| Compound | Symmetry | System | Theory | Remark | Result |
|---|---|---|---|---|---|
| Cl_i in a-In-Ga-O (In:Ga = 1:1) | - | site that at charge -1 holds Cl as chloride bridging three In cations at 2.59, 2.60 and 2.78 Å, Fermi energy at the conduction band bottom, half of one Cl2 molecule as reference | HSE | a learned potential made the glass; not checked against measurements; one site in one model | formation energy (charge -1) -0.55 eV |
| tantalum nitride | P-6m2 | neutral missing N atom, chemical potentials bounded by the elemental phases or spontaneous vacancy formation, competing compounds not considered | optB86b-vdW on r²SCAN geometries | not checked against measurements; may not be converged with the cell's size | formation energy (Ta-rich) 2.38 eV; formation energy (N-rich) 5.05 eV |
| Cl_i in a-In-Ga-O (In:Ga = 1:5) | - | site where it sits as a chloride ion in charge state -1, Cl bonded to two Ga atoms at 2.33 and 2.67 Å, EF at the CBM, relative to ½Cl2 | HSE | a learned potential made the glass; not checked against measurements; one site in one model | formation energy (charge -1) -1.08 eV |
| CH2CHCC on Al/Rh-terminated RhAl(110) | - | - | RPBE//rev-vdW-DF2 | the same calculation in rev-vdW-DF2 missed its lab check | formation energy (against CH4(g) and H2(g)) 6.56 eV |